Simulation summary

Task: estimate the ωB97M-V/SMD//B3LYP-D4 result for the aqueous cleavage of the B-O bond of B(OH)2-OSi(OH)3 (a cluster model of borosilicate glass) by OH⁻ with N(CH3)4⁺ (3 additional explicit water molecules, 1 M preassociated etchant, associative pathway) (remark: this method missed its lab check).
Answer: effective activation Gibbs energy at 25 °C (maximum rise above the lowest preceding minimum, reactants included) 35.5 kJ mol⁻¹ and base-10 logarithm of the per-bond Eyring rate in s⁻¹ at 25 °C and a pre-associated etchant concentration of 1 mol L⁻¹ 6.6

Q: What does PBE0-D3(BJ)/SMD//B3LYP-D4 give for HCl-induced splitting of Si(OSiH3)(OH)2-OSiH3 (SiO2 model cluster) at its Si–O bond under aqueous conditions (3 additional explicit water molecules, 1 M preassociated etchant, associative pathway) (remark: this method missed its lab check)?
A: The effective activation Gibbs energy at 25 °C (maximum rise above the lowest preceding minimum, reactants included) is 93.3 kJ mol⁻¹ and the base-10 logarithm of the per-bond Eyring rate in s⁻¹ at 25 °C and a pre-associated etchant concentration of 1 mol L⁻¹ is -3.6.

Task: estimate the LC-ωPBE-D3(BJ)/SMD//B3LYP-D4 result for the reaction Si(OH)2F-OH + F⁻ (Si–O cleavage, aq) (3 additional explicit H₂O, etchant at 1 mol L⁻¹, alternative pathway (associative) rather than the lowest found) (remark: this method missed its lab check).
Answer: effective activation Gibbs energy at 25 °C (maximum rise above the lowest preceding minimum, reactants included) 84.1 kJ mol⁻¹

Task: estimate the LC-ωPBE-D3(BJ)/SMD//B3LYP-D4 result for the wet-chemical oxidation of the Ge-Ge bond in a Ge(GeH3)F2-GeH3 cluster representing germanium by aqueous PAA (peracetic acid) (3 extra explicit H2O, [etchant] = 1 M, one-step oxidation, not the lowest path found) (remark: this method missed its lab check; ωB97M-V's barriers for Ge and SiGe are far above those from measured etch rates).
Answer: effective activation Gibbs energy at 25 °C (maximum rise above the lowest preceding minimum, reactants included) 132.6 kJ mol⁻¹

Task: estimate the LC-ωPBE-D3(BJ)/SMD//B3LYP-D4 result for the aqueous cleavage of the Ge-Si bond of Ge(SiH3)(OH)2-SiH3 (a cluster model of SiGe) by water (3 further explicit waters, in pure water, associative path) (remark: this method missed its lab check; ωB97M-V's barriers for Ge and SiGe are far above those from measured etch rates).
Answer: effective activation Gibbs energy at 25 °C (maximum rise above the lowest preceding minimum, reactants included) 170.8 kJ mol⁻¹ and log10(k_Eyring/s⁻¹) per bond at 25 °C in pure water -17.1

Task: estimate the ωB97M-V/C-PCM//B3LYP-D4 result for HF-induced splitting of Si(OH)F2-OSi(OH)3 (SiO2 model cluster) at its Si–O bond under aqueous conditions (1 M etchant, 3 more waters treated explicitly, associative channel) (remark: this method missed its lab check).
Answer: effective activation Gibbs energy at 25 °C (maximum rise above the lowest preceding minimum, reactants included) 34.8 kJ mol⁻¹ and decadic logarithm of the Eyring–Polanyi rate per bond in s⁻¹ at 25 °C with etchant at 1 mol dm⁻³ 6.7

Task: estimate the ωB97M-V/C-PCM//B3LYP-D4 result for the aqueous cleavage of the Ti-N bond of Ti(NH2)3-NHTi(NH2)3 (a cluster model of a nitrogen-rich nitride of Ti) by HF (extra explicit waters: 3, etchant: 1 M, path: new group binds to the metal first) (remark: this method missed its lab check; the metal has fewer neighbors than in many solids, so may react far more easily than its film; the metal may hold too few waters; ωB97M-V's barriers on metals are below measured ones; forms with a further bridge, which can be much lower, were left out).
Answer: effective activation Gibbs energy at 25 °C (maximum rise above the lowest preceding minimum, reactants and off-path minima included) 29.3 kJ mol⁻¹ and decadic logarithm of the Eyring–Polanyi rate per bond in s⁻¹ at 25 °C with etchant at 1 mol dm⁻³ 7.7

Q: What does ωB97M-V/C-PCM//B3LYP-D4 give for acid hydrolysis of the Zr–O bond in the ZrO2 cluster model Zr(OH)3-OZr(OH)3 by aqueous H3O⁺ (hydrolytic pathway, 1 M etchant, 3 added explicit waters) (remark: this method missed its lab check; the metal has fewer neighbors than in many solids, so may react far more easily than its film; the metal may hold too few waters; ωB97M-V's barriers on metals are below measured ones; forms with a further bridge, which can be much lower, were left out)?
A: The effective activation Gibbs energy at 25 °C (maximum rise above the lowest preceding minimum, reactants included) is 91.3 kJ mol⁻¹ and the decadic logarithm of the Eyring–Polanyi rate per bond in s⁻¹ at 25 °C with etchant at 1 mol dm⁻³ is -3.2.

Q: What does LC-ωPBE-D3(BJ)/SMD//B3LYP-D4 give for nucleophilic cleavage of the Si–O bond of Si(OH)3–OAl(OH)2(H2O), a molecular model of aluminum silicate, by the F⁻ ion in water (1 M etchant, 3 more waters treated explicitly, associative channel) (remark: this method missed its lab check; the metal has fewer neighbors than in many solids, so may react far more easily than its film; the metal may hold too few waters; forms with a further bridge, which can be much lower, were left out)?
A: The effective activation Gibbs energy at 25 °C (maximum rise above the lowest preceding minimum, reactants included) is 69.1 kJ mol⁻¹ and the decadic logarithm of the Eyring–Polanyi rate per bond in s⁻¹ at 25 °C with etchant at 1 mol dm⁻³ is 0.7.

Q: What does r2SCAN-D4/SMD//B3LYP-D4 give for the aqueous cleavage of the Si-Ge bond of Si(GeH3)(OH)2-GeH3 (a cluster model of SiGe) by acid hydrolysis with H3O⁺ (3 further explicit waters, etchant at 1 mol/L, direct path with no adduct) (remark: this method missed its lab check; probably too high, as the hydronium must stay beside the bond; ωB97M-V's barriers for Ge and SiGe are far above those from measured etch rates)?
A: The effective activation Gibbs energy at 25 °C (maximum rise above the lowest preceding minimum, reactants included) is 117.2 kJ mol⁻¹ and the decadic logarithm of the Eyring–Polanyi rate per bond in s⁻¹ at 25 °C with etchant at 1 mol dm⁻³ is -7.7.

Task: estimate the PBE0-D3(BJ)/SMD//B3LYP-D4 result for the aqueous cleavage of the Si-Si bond of SiH2-SiH2 in the ring SiH2(SiH2)5 (a cluster model of amorphous silicon) by water (neat H₂O, associative path, 3 added explicit H₂O) (remark: this method missed its lab check).
Answer: effective activation Gibbs energy at 25 °C (maximum rise above the lowest preceding minimum, reactants included) 122.4 kJ mol⁻¹ and log10(k_Eyring/s⁻¹) per bond at 25 °C in pure water -8.6

Task: estimate the PBE0-D3(BJ)/SMD//B3LYP-D4 result for water attack on cluster-modeled SiGe (GeH(SiH3)F-SiH3) with Ge-Si bond rupture in aqueous solution (direct reaction in pure water with no adduct, 3 more waters included explicitly, alternative to the lowest route found) (remark: this method missed its lab check; ωB97M-V's barriers for Ge and SiGe are far above those from measured etch rates).
Answer: effective activation Gibbs energy at 25 °C (maximum rise above the lowest preceding minimum, reactants included) 161.2 kJ mol⁻¹

Q: What does ωB97M-V/C-PCM//B3LYP-D4 give for OH⁻ attack on Zn(OH)(H2O)2–OSn(OH)3 with Zn–O bond rupture in water (molecular model of indium, gallium, zinc or tin oxides such as IGZO or ITO) (hydrolytic pathway, 1 M etchant, 3 added explicit waters) (remark: this method missed its lab check; the metal has fewer neighbors than in many solids, so may react far more easily than its film; the metal may hold too few waters; ωB97M-V's barriers on metals are below measured ones; forms with a further bridge, which can be much lower, were left out)?
A: The effective activation Gibbs energy at 25 °C (maximum rise above the lowest preceding minimum, reactants included) is 56.9 kJ mol⁻¹ and the decadic logarithm of the Eyring–Polanyi rate per bond in s⁻¹ at 25 °C with etchant at 1 mol dm⁻³ is 2.8.

Q: What does PBE0-D3(BJ)/SMD//B3LYP-D4 give for acidic Si–O hydrolysis by H3O⁺(aq) in borosilicate glass modeled as the SiF3–OB(OH)2 cluster (1 M etchant, 3 more waters treated explicitly, associative channel) (remark: this method missed its lab check; a lower path may exist; probably too high, as the hydronium must stay beside the bond)?
A: The effective activation Gibbs energy at 25 °C (maximum rise above the lowest preceding minimum, reactants included) is 71.6 kJ mol⁻¹ and the decadic logarithm of the Eyring–Polanyi rate per bond in s⁻¹ at 25 °C with etchant at 1 mol dm⁻³ is 0.2.

Q: What does PBE0-D3(BJ)/SMD//B3LYP-D4 give for HF-facilitated water attack on cluster-modeled SiO2 (Si(OSiH3)2F-OSiH3) with Si-O bond rupture in an aqueous medium (3 additional explicit H₂O, etchant at 1 mol L⁻¹, alternative pathway (associative) rather than the lowest found) (remark: this method missed its lab check)?
A: The effective activation Gibbs energy at 25 °C (maximum rise above the lowest preceding minimum, reactants included) is 68.2 kJ mol⁻¹.

Q: What does r2SCAN-D4/SMD//B3LYP-D4 give for the aqueous cleavage of the B-O bond of B(OH)2-OSi(OH)3 (a cluster model of borosilicate glass) by water (helped by NH4⁺) (1 M etchant, 3 more waters treated explicitly, associative channel) (remark: this method missed its lab check)?
A: The effective activation Gibbs energy at 25 °C (maximum rise above the lowest preceding minimum, reactants included) is 51.6 kJ mol⁻¹ and the decadic logarithm of the Eyring–Polanyi rate per bond in s⁻¹ at 25 °C with etchant at 1 mol dm⁻³ is 3.7.